Formula; Space group; Method; Mean electron effective mass [electron masses]
rhombohedral ScInF6; #148; r2SCAN+rVV10; 0.70
BiZnO2Cl; P21/m; r2SCAN+rVV10; 1.00